Simulation summary

Compound  Symmetry  System  Method  Remark  Arrhenius activation energy at 300 °C of the net-transport (not tracer) diffusivity of Au (across (100)) [eV]  Log10 of the net-transport (not tracer) diffusivity of Au in cm²/s at 100 °C (across (100))  Log10 of the net-transport (not tracer) diffusivity of Au in cm²/s at 300 °C (across (100))  Log10 of the net-transport (not tracer) diffusivity of Au in cm²/s at 400 °C (across (100))
AuAl  P21/m  stoichiometric crystal, cell with β = 92°  RPBE + transition-state theory with r²SCAN vibrations  the same calculation in r2SCAN missed its lab check on diffusion in compounds; a lower path may exist  1.76  -24.4  -16.2  -13.9